First-principles data

low-density a-InGaZnO$_{4}$ model with ρ = 5.53 g·cm⁻³, Ga atom (bonded to 4 O; 2.93 Å from the defect) at interstitial H (charge -1; as a hydroxyl; nearest metals Zn at 2.3 Å, In at 2.6 Å, Zn at 2.9 Å, In at 2.9 Å and Ga at 2.9 Å); LAK on r2SCAN geometries (remark: such values missed their lab check; a learned potential made the glass; metals trap two of the electrons, and in HSE06 such forms are almost never as stable as charge +1); ⁷¹Ga quadrupolar coupling constant C_Q: -14.2 MHz
amorphous indium-gallium oxide (2:1 In:Ga), Ga atom (bonded to 4 O; 3.23 Å from the defect) at an O vacancy holding one H (charge -1; as H on metal; the missing O was bonded to 2 In and 1 Ga; nearest metals In at 1.4 Å, In at 1.9 Å, Ga at 2.2 Å, In at 3.4 Å and In at 3.4 Å); LAK on r2SCAN geometries (remark: such values missed their lab check; a learned potential made the glass; metals trap two of the electrons, and in HSE06 such forms are almost never as stable as charge +1); ⁷¹Ga quadrupolar coupling constant C_Q: 22.3 MHz
amorphous gallium-zinc oxide (1:1 Ga:Zn), Ga atom (bonded to 5 O; 2.82 Å from the defect) at an O vacancy holding one H (charge -1; as H on metal; the missing O was bonded to 3 Ga; nearest metals Ga at 1.8 Å, Ga at 1.9 Å, Ga at 2.3 Å, Zn at 3.1 Å and Zn at 3.2 Å); LAK on r2SCAN geometries (remark: such values missed their lab check; a learned potential made the glass; metals trap two of the electrons, and in HSE06 such forms are almost never as stable as charge +1); ⁷¹Ga quadrupolar coupling constant C_Q: -20.0 MHz
amorphous In-Ga-Zn-O (In:Ga:Zn = 1:2:1), Ga atom (bonded to 5 O at 1.85 to 2.09 Å) (the lower in coupling of 2 such), defect-free, quenched sample 2; LAK on r2SCAN geometries (remark: such values missed their lab check; a learned potential made the glass); ⁷¹Ga quadrupolar coupling constant C_Q: -15.4 MHz
amorphous indium-gallium oxide (1:2 In:Ga), Ga atom (bonded to 4 O at 1.80 to 1.86 Å), defect-free, quenched sample 2; r2SCAN with semicore states (remark: such values missed their lab check; a learned potential made the glass); ⁷¹Ga quadrupolar coupling constant C_Q: 19.1 MHz
amorphous In-Ga-Zn-O (In:Ga:Zn = 1:3:2), Ga atom (neighbours O at 1.80, 1.81 and 1.81 Å; H at 1.72 Å; nearest metal Zn at 2.97 Å; 1.72 Å from the defect) at an O vacancy holding one H (charge -1; as H on metal; the missing O was bonded to 2 In, 1 Ga and 1 Zn; nearest metals Ga at 1.8 Å, In at 1.9 Å, Zn at 2.6 Å, In at 3.0 Å and Ga at 3.6 Å); HSE06 on r2SCAN geometries (remark: such values missed their lab check; a learned potential made the glass; it may ionize in a larger cell; metals trap two of the electrons, and in HSE06 such forms are almost never as stable as charge +1); ⁷¹Ga quadrupolar coupling constant C_Q: 27.6 MHz; quadrupolar asymmetry: 0.33
amorphous In-Ga-Zn-O (In:Ga:Zn = 2:1:2), Ga atom (neighbours O at 1.85, 1.86 and 1.87 Å; H at 1.67 Å; nearest metal Zn at 3.08 Å; 1.67 Å from the defect) at an O vacancy holding one H (charge -1; as H on metal; the missing O was bonded to 2 Ga and 1 Zn; nearest metals Zn at 1.7 Å, Ga at 1.8 Å, Ga at 2.6 Å, Zn at 2.9 Å and In at 3.2 Å); HSE06 on r2SCAN geometries (remark: such values missed their lab check; a learned potential made the glass; it may ionize in a larger cell; metals trap two of the electrons, and in HSE06 such forms are almost never as stable as charge +1; includes a lasting rearrangement of the glass); ⁷¹Ga quadrupolar coupling constant C_Q: 26.8 MHz; quadrupolar asymmetry: 0.60
amorphous In-Ga-Zn oxide (In:Ga:Zn = 1:4:1), Ga atom (with a share of the trapped electrons; neighbours O at 1.87, 1.89 and 2.08 Å; nearest metal Ga at 2.52 Å; 1.71 Å from the defect) at an O vacancy (charge 0; the missing O was bonded to 3 Ga; nearest metals Ga at 1.6 Å, Ga at 1.7 Å, Ga at 2.4 Å, Ga at 2.8 Å and Ga at 3.2 Å); LAK on r2SCAN geometries (remark: such values missed their lab check; a learned potential made the glass); ⁷¹Ga quadrupolar coupling constant C_Q: 32.8 MHz; quadrupolar asymmetry: 0.78
amorphous indium-gallium oxide (1:5 In:Ga), Ga atom (bonded to 4 O; to 5 O without the defect; 2.22 Å from the defect) at an O vacancy holding one H (charge +1; as H on metal; the missing O was bonded to 3 Ga; nearest metals Ga at 2.0 Å, Ga at 2.2 Å, Ga at 2.7 Å, Ga at 3.0 Å and Ga at 3.3 Å); DFT-r2SCAN (remark: such values missed their lab check; a learned potential made the glass; includes a lasting rearrangement of the glass); ⁷¹Ga quadrupolar coupling constant C_Q: -25.1 MHz; quadrupolar asymmetry: 0.13
amorphous In-Ga-Zn oxide (In:Ga:Zn = 4:1:1), Ga atom (bonded to 5 O; 3.62 Å from the defect) at interstitial H (charge -1; as a hydroxyl; nearest metals In at 2.6 Å, In at 2.6 Å, Zn at 2.7 Å, In at 2.8 Å and In at 2.8 Å); DFT-r2SCAN (remark: such values missed their lab check; a learned potential made the glass; metals trap two of the electrons, and in HSE06 such forms are almost never as stable as charge +1); ⁷¹Ga quadrupolar coupling constant C_Q: -13.7 MHz; quadrupolar asymmetry: 0.43
a-Ga$_{2}$O$_{3}$, Ga atom (bonded to 6 O; 3.67 Å from the defect) at interstitial H (charge -1; as H on metal; nearest metals Ga at 1.6 Å, Ga at 2.5 Å, Ga at 2.6 Å, Ga at 2.8 Å and Ga at 3.7 Å); HSE06 on r2SCAN geometries (remark: such values missed their lab check; a learned potential made the glass; usually not the lowest form at this charge; includes a lasting rearrangement of the glass); ⁷¹Ga quadrupolar coupling constant C_Q: -22.8 MHz
amorphous gallium-zinc oxide (5:1 Ga:Zn), Ga atom (bonded to 5 O; 3.66 Å from the defect) at interstitial H (charge -1; as a hydroxyl; nearest metals Ga at 2.4 Å, Ga at 2.6 Å, Ga at 2.6 Å, Ga at 2.8 Å and Zn at 2.8 Å); DFT-r2SCAN (remark: such values missed their lab check; a learned potential made the glass; it may ionize in a larger cell; metals trap two of the electrons, and in HSE06 such forms are almost never as stable as charge +1; includes a lasting rearrangement of the glass); ⁷¹Ga quadrupolar coupling constant C_Q: 18.3 MHz; quadrupolar asymmetry: 0.35